Computed values

Calculations on CuZr (Cm, no. 8) (-3% (010) biaxial strain) with PET-OMAD-S (machine-learned potential) yield a strain energy per atom of 12.43 meV/atom and a mean in-plane normal stress in the tension-positive convention of -4.098 GPa.

With PET-OMat-S (machine-learned potential), we obtain for Pt3NiGe2Si2 (Pm) (+3% biaxial strain in the (001) plane, other dimensions held) a strain energy per atom of 26.70 meV/atom and a mean in-plane normal stress in the tension-positive convention of 8.569 GPa.

With PBEsol, we obtain for BaPbHf2O6 (P4/mmm) (-1.6% biaxial strain in the (001) plane) a strain energy per atom of 9.801 meV/atom and a mean in-plane normal stress in the tension-positive convention of -6.929 GPa.

Calculations on CsLaNb<sub>2</sub>O<sub>7</sub> (P4/mmm, no. 123) (+1% [100] uniaxial strain) with PET-MAD-S 1.6 (machine-learned potential) yield a strain energy per atom of 0.921 meV/atom and a uniaxial stress σ (positive in tension) of 1.949 GPa.

With PBE, we obtain for MnFeGa2F10 (C2/m) (+3% biaxial strain in the (001) plane, other dimensions held) (remark: doubtful) a strain energy per atom of 14.64 meV/atom.

Calculations on SnSi<sub>7</sub>Ge<sub>8</sub> (Pm, no. 6) (+1% (100) biaxial strain) with PBEsol yield a strain energy per atom of 1.986 meV/atom and a mean in-plane normal stress in the tension-positive convention of 1.526 GPa.

With GFN1-xTB (tight binding), we obtain for Ti<sub>2</sub>CN (P3m1, no. 156) (-2.4% [0001] uniaxial strain) a strain energy per atom of 5.387 meV/atom and a uniaxial stress σ (positive in tension) of -7.904 GPa.

Calculations on antifluorite potassium selenide (Fm-3m, no. 225) (+3% biaxial strain parallel to (001), zero out-of-plane strain) with PBEsol yield a strain energy per atom of 7.857 meV/atom and a mean in-plane normal stress in the tension-positive convention of 1.105 GPa.

Calculations on Y3Sc4N7 (Cm) (-1% biaxial strain in the (001) plane) with PBE yield a strain energy per atom of 3.557 meV/atom and a mean in-plane normal stress in the tension-positive convention of -4.196 GPa.

Calculations on In<sub>6</sub>P<sub>3</sub>As<sub>2</sub>Sb (P3m1, no. 156) (-0.5% (0001) biaxial strain) with GFN1-xTB (tight binding) yield a strain energy per atom of 0.384 meV/atom and a mean in-plane normal stress in the tension-positive convention of -0.471 GPa.

Calculations on Sn<sub>5</sub>Ge (Cm, no. 8) (+3.6% (010) biaxial strain) with PBE yield a strain energy per atom of 16.69 meV/atom and a mean in-plane normal stress in the tension-positive convention of 1.991 GPa.

With PET-MAD-S 1.6 (machine-learned potential), we obtain for ZrTa<sub>4</sub>C<sub>5</sub> (C2/m, no. 12) (+2.4% (001) biaxial strain) a strain energy per atom of 20.70 meV/atom and a mean in-plane normal stress in the tension-positive convention of 11.78 GPa.

Calculations on Si3H (P-3m1) (-2% biaxial strain in the (0001) plane) with rev-vdW-DF2 yield a strain energy per atom of 8.911 meV/atom and a mean in-plane normal stress in the tension-positive convention of -3.989 GPa.

Calculations on Bi2Al4O9 (Pbam) (-2.25% biaxial strain in the (001) plane, other dimensions held) with PET-OMat-S+D3(BJ) (machine-learned potential) yield a strain energy per atom of 11.76 meV/atom and a mean in-plane normal stress in the tension-positive convention of -7.356 GPa.

With MACE-MPA-0+D3(BJ) (machine-learned potential), we obtain for Ga<sub>5</sub>AlAs<sub>6</sub> (Cm, no. 8) (+0.75% (001) biaxial strain) a strain energy per atom of 1.258 meV/atom and a mean in-plane normal stress in the tension-positive convention of 1.161 GPa.

With MACE-MPA-0 (machine-learned potential), we obtain for zinc-blende HgSe (F-43m) (+1.2% biaxial strain in the (111) plane) a strain energy per atom of 2.074 meV/atom and a mean in-plane normal stress in the tension-positive convention of 0.889 GPa.

With PET-OMat-S (machine-learned potential), we obtain for MgFeO<sub>2</sub> (R-3m, no. 166) (+0.8% (0001) biaxial strain) a strain energy per atom of 1.143 meV/atom and a mean in-plane normal stress in the tension-positive convention of 2.256 GPa.

With PBEsol, we obtain for Mo3InSe3 (P63/m) (-3% biaxial strain in the (0001) plane, other dimensions held) a strain energy per atom of 8.937 meV/atom and a mean in-plane normal stress in the tension-positive convention of -2.159 GPa.

With PET-OMat-S (machine-learned potential), we obtain for Ge3Si3N8 (P-6) (+2.4% biaxial strain in the (11-20) plane, other dimensions held) a strain energy per atom of 19.19 meV/atom and a mean in-plane normal stress in the tension-positive convention of 10.47 GPa.

With GFN1-xTB (tight binding), we obtain for SnSi<sub>5</sub>C<sub>6</sub> (R3, no. 146) (-0.75% [1-100] uniaxial strain) a strain energy per atom of 0.654 meV/atom and a uniaxial stress σ (positive in tension) of -2.418 GPa.

With PBE, we obtain for HfZr<sub>3</sub>O<sub>8</sub> (Amm2, no. 38) (-1.5% biaxial strain parallel to (001), zero out-of-plane strain) a strain energy per atom of 9.861 meV/atom and a mean in-plane normal stress in the tension-positive convention of -8.961 GPa.

Calculations on rhombohedral LN (R3c, no. 161) (-1% (10-10) biaxial strain) with PET-OMat-S (machine-learned potential) yield a strain energy per atom of 1.521 meV/atom and a mean in-plane normal stress in the tension-positive convention of -2.233 GPa.

With r²SCAN, we obtain for NbTi<sub>3</sub>O<sub>8</sub> (Pmm2, no. 25) (-1.2% (010) biaxial strain) a strain energy per atom of 3.362 meV/atom and a mean in-plane normal stress in the tension-positive convention of -2.398 GPa.

With PET-OMat-S (machine-learned potential), we obtain for ZrTi2CrC4 (C2/m) (+1% biaxial strain in the (001) plane) a strain energy per atom of 3.004 meV/atom and a mean in-plane normal stress in the tension-positive convention of 4.526 GPa.

With PBE, we obtain for LuScTa<sub>2</sub>Se<sub>8</sub> (Cm, no. 8) (+3% (010) biaxial strain) a strain energy per atom of 9.959 meV/atom and a mean in-plane normal stress in the tension-positive convention of 1.813 GPa.

With PBE, we obtain for FeTeSe (Pmn21) (+2% biaxial strain in the (001) plane, other dimensions held) (remark: doubtful) a strain energy per atom of 11.72 meV/atom.

Calculations on PbRuO4 (P-421m) (-3% biaxial strain in the (100) plane) with PBEsol yield a strain energy per atom of 11.51 meV/atom and a mean in-plane normal stress in the tension-positive convention of -5.152 GPa.

Calculations on TiZrS<sub>4</sub> (P-3m1, no. 164) (-2.4% (0001) biaxial strain) with LDA yield a strain energy per atom of 12.75 meV/atom and a mean in-plane normal stress in the tension-positive convention of -4.598 GPa.

With PBE, we obtain for Cd<sub>3</sub>HgSe<sub>2</sub>Te<sub>2</sub> (Pmm2, no. 25) (-3% biaxial strain parallel to (001), zero out-of-plane strain) a strain energy per atom of 17.07 meV/atom and a mean in-plane normal stress in the tension-positive convention of -2.920 GPa.

With PBE, we obtain for Y<sub>2</sub>Sc<sub>3</sub>N<sub>5</sub> (C2/m, no. 12) (+2.4% [001]/[010] shear strain) a strain energy per atom of 3.037 meV/atom and a stress in shear of 3.152 GPa.

With PET-MAD-S 1.6 (machine-learned potential), we obtain for TiTaNb<sub>2</sub>Co<sub>4</sub> (Amm2, no. 38) (-0.8% [001] uniaxial strain) a strain energy per atom of 0.515 meV/atom and a uniaxial stress σ (positive in tension) of -1.529 GPa.

With rigid-ion Morse (force field), we obtain for rutile SnO2 (P42/mnm) (+1% biaxial strain in the (001) plane) a strain energy per atom of 2.992 meV/atom and a mean in-plane normal stress in the tension-positive convention of 3.944 GPa.